DFT results

rev-vdW-DF2//r2SCAN+rVV10 gives WOCl4 adsorbed on a full inhibitor layer of aniline (bound by aniline → C6H6N* + ½ H2; 4.5 per nm²) on bare TiN(100) (1.78 nm² cell) (remark: not checked against measurements; the adsorbed precursor is ionized, so this holds only at about one per cell) an adsorption energy for molecular (undissociated) adsorption, negative if favorable of -0.79 eV.
HSE06-D3(BJ)//r2SCAN+rVV10 gives methoxo(methyl)bis(methylcyclopentadienyl)hafnium adsorbed on a full inhibitor layer of ethanol (bound by EtOH + OH* → C2H5O* + H2O; 5.9 per nm²) on amorphous HfO$_2$ with 6.7 OH/nm² (simulation cell cross-section 1.19 nm²) (remark: not checked against measurements; one patch of a glass that a learned potential made) an adsorption energy for molecular (undissociated) adsorption, negative if favorable of -0.91 eV.